Simulation summary

BaBi2O6 (P-31m)
functional: r2SCAN
EFG tensor eigenvalue V_zz for Ba: -6.43 ×10²¹ V/m²
barium electric field gradient (EFG) asymmetry parameter: 0.00
magnitude of the Ba quadrupole coupling constant: 36.7 MHz
highest ν_NQR(Ba): 18.3 MHz
EFG tensor eigenvalue V_zz for Bi: 9.09 ×10²¹ V/m²
bismuth electric field gradient (EFG) asymmetry parameter: 0.00

La5Nb2O12 (C2/m)
functional: r2SCAN
elastic modulus c44: 45.0 GPa
elastic modulus c55: 57.5 GPa
elastic modulus c66: 52.8 GPa
elastic modulus c15: 4.3 GPa
elastic modulus c25: 1.4 GPa
elastic modulus c35: 3.6 GPa

Ba2Cu2ThSe5 (C2/m)
functional: r2SCAN with spin–orbit coupling
r²SCAN bandgap including SOC: 0.85 eV

Cs3Mo2O6F3 (P63/mmc)
functional: r2SCAN
magnitude of the O quadrupole coupling constant: 1.15 MHz
highest ν_NQR(O): 0.321 MHz
EFG tensor eigenvalue V_zz for F: -6.61 ×10²¹ V/m²
fluorine electric field gradient (EFG) asymmetry parameter: 0.45